{"formula": "NaNdW2O8", "sg": "I-4", "xc": "r2SCAN", "ΔHf [eV/atom]": -2.74}
{"formula": "triclinic Bi₁₆CuMg₇Ca₁₆", "sg": "P1, No. 1", "xc": "r2SCAN+rVV10", "ΔHf [eV/atom]": -0.86}
{"formula": "tetragonal AgSrSF", "sg": "P4/nmm, No. 129", "xc": "r2SCAN+rVV10", "ΔHf [eV/atom]": -2.30}
{"formula": "orthorhombic ZrY₂O₅", "sg": "Pnma, No. 62", "xc": "HSEsol", "ΔHf [eV/atom]": -3.77}
{"formula": "NaNd(CO3)2", "sg": "Pmc21", "xc": "r2SCAN", "ΔHf [eV/atom]": -2.26}
{"formula": "orthorhombic Ga₆Fe₆Ho", "sg": "Immm, No. 71", "xc": "r2SCAN", "ΔHf [eV/atom]": -0.28}
{"formula": "lacunar spinel Mo₄GaSe₈", "xc": "r2SCAN", "ΔHf [eV/atom]": -0.70}
{"formula": "tetragonal Ru₂ULa₂", "sg": "P4/mbm, No. 127", "xc": "r2SCAN", "ΔHf [eV/atom]": -0.23}
{"formula": "cubic CdAu₂Zr", "sg": "Fm3̄m, No. 225", "xc": "r2SCAN", "ΔHf [eV/atom]": -0.51}
{"formula": "orthorhombic Ga₄Ni₄Pr₃", "sg": "Immm, No. 71", "xc": "r2SCAN", "ΔHf [eV/atom]": -0.54}
{"formula": "cubic Ni₄HfLi", "sg": "F4̄3m, No. 216", "xc": "r2SCAN+rVV10", "ΔHf [eV/atom]": -0.31}
{"formula": "orthorhombic NiY₃Si₃", "sg": "Imm2, No. 44", "xc": "r2SCAN", "ΔHf [eV/atom]": -0.84}